Calculated properties

* ZnThBr6 (zinc thorium bromide) (C2/m, no. 12): PET-MAD-S 1.6+D3(BJ) (machine-learned potential) polycrystalline shear modulus in the Voigt-Reuss-Hill approximation 10.82 GPa, E_VRH 26.62 GPa, ν_VRH 0.230
* ordered HgS0.5Se0.25Te0.25 (P3m1, no. 156): PET-OMat-S+D3(BJ) (machine-learned potential) enthalpy of formation -0.13 eV per atom
* Ta4C3O (Pm-3m, no. 221): DFT-PBEsol transverse sound velocity v_t of the polycrystalline aggregate 3.377 km/s, Debye temperature (elastic) 505.4 K
* ordered Hf0.5Zr0.5In0.5Al0.5 (P4mm, no. 99): DFT-HSE06 theoretical band gap 0.00 eV